- the reaction AlHCl2* → AlHCl* + Cl* on Al/Ir-terminated IrAl(110): RPBE//rev-vdW-DF2 (remark: a bond is so stretched that an adsorbate may be little more than its pieces) activation barrier from the adsorbed reactant 0.41 eV
- reaction Cu(cyclo[CH2CH2CHCHCH2CHCHCH])* → Cu* + cyclo[CH2CH2CHCHCH2CHCHCH]* on Al-terminated θ-CuAl2(001): rev-vdW-DF2 (remark: this method missed its lab check; the saddle has no imaginary mode on a rigid slab; the surface itself rearranges) activation barrier from the adsorbed reactant 0.53 eV
- step with initial state cyclo[CCHCHCHCH]* and final state CHCHCHCHC* on W (110): RPBE//rev-vdW-DF2 activation barrier from the adsorbed reactant 0.42 eV
- SiF<sub>2</sub>N(CH<sub>3</sub>)<sub>2</sub>(ads) → SiFN(CH<sub>3</sub>)<sub>2</sub>(ads) + F(ads) on Si-terminated TaSi<sub>2</sub>(10-12): optB88-vdW//rev-vdW-DF2 (remark: the same calculation in rev-vdW-DF2 missed its lab check) activation barrier from the adsorbed reactant 1.16 eV
- Al(CH<sub>3</sub>)<sub>3</sub>(a) → Al(CH<sub>3</sub>)<sub>2</sub>(a) + CH<sub>3</sub>(a) at the Al-terminated RuAl(100) surface: rev-vdW-DF2 (remark: this method missed its lab check) activation barrier from the adsorbed reactant 0.95 eV, energy of the transition state relative to the gas-phase reactant -0.54 eV
- surface reaction AlF(ads) → Al(ads) + F(ads) on Mo(321): rev-vdW-DF2 (remark: this method missed its lab check) activation barrier from the adsorbed reactant 0.42 eV, energy of the transition state relative to the gas-phase reactant -2.64 eV
- elementary step CH<sub>3</sub>NH<sub>2</sub>* + * → CH<sub>3</sub>NH* + H* on tetragonal MoSi<sub>2</sub>(112) with Si termination: rev-vdW-DF2 (remark: this method missed its lab check) activation barrier from the adsorbed reactant 0.91 eV, energy of the transition state relative to the gas-phase reactant -0.34 eV
- the reaction RuO3(OH)* → RuO4* + H* on Ru(10-11): RPBE//rev-vdW-DF2 (remark: a bond is so stretched that an adsorbate may be little more than its pieces; the barrier may be far too high, as the path may not begin at the reactant's lowest pose) activation barrier from the adsorbed reactant 1.52 eV
- elementary step cyclo[CH(SiCl<sub>2</sub>)CHCHCHCH]* ⟶ cyclo[CH(SiCl)CHCHCHCH]* + Cl* on the Si-terminated (111) facet of TiSi<sub>2</sub> in the C54 structure: optB88-vdW//rev-vdW-DF2 (remark: the same calculation in rev-vdW-DF2 missed its lab check) activation barrier from the adsorbed reactant 0.18 eV
- loss of one O atom from adsorbed CH<sub>2</sub>C(O)CHNCH<sub>2</sub>O to the Cu(111) surface, leaving CH<sub>2</sub>NCHC(CH<sub>2</sub>)O* and O*: RPBE//rev-vdW-DF2 activation barrier from the adsorbed reactant 1.16 eV
- decomposition CH<sub>3</sub>Cl* → CH<sub>3</sub>* + Cl* over Al-terminated γ-TiAl(110): rev-vdW-DF2 (remark: this method missed its lab check; the program warned about an electronic state) activation barrier from the adsorbed reactant 0.79 eV, energy of the transition state relative to the gas-phase reactant 0.46 eV
- the reaction CHC* → C2* + H* on Co/Si-terminated CoSi2(110): r²SCAN+rVV10//rev-vdW-DF2 (remark: the same calculation in rev-vdW-DF2 missed its lab check) activation barrier from the adsorbed reactant 1.40 eV
- cyclo[CH<sub>2</sub>CH<sub>2</sub>CH<sub>2</sub>CHCHCH]* → chd* + H* on Ir(111), chd: 1,3-cyclohexadiene: RPBE//rev-vdW-DF2 activation barrier from the adsorbed reactant 0.68 eV
- the reaction Mo(NH3)Br* → Mo(NH2)Br* + H* on Mo/N-terminated β-Mo2N(001): rev-vdW-DF2 (remark: this method missed its lab check) activation barrier from the adsorbed reactant 0.74 eV
- decomposition of CH<sub>3</sub>CH<sub>2</sub>CH<sub>2</sub>C* to CH<sub>3</sub>CH<sub>2</sub>CHC* and H* on the Sc/Si-terminated (010) surface of ScSi indexed with c < a < b: optB88-vdW//rev-vdW-DF2 (remark: the same calculation in rev-vdW-DF2 missed its lab check; the program warned about an electronic state) activation barrier from the adsorbed reactant 0.70 eV
- decomposition step of surface-bound cyclic C(CHCH)CHCHCHCH to cyclic C(CCH)CHCHCHCH plus adsorbed H on Al/Co-terminated CoAl(110): rev-vdW-DF2 (remark: this method missed its lab check) activation barrier from the adsorbed reactant 0.70 eV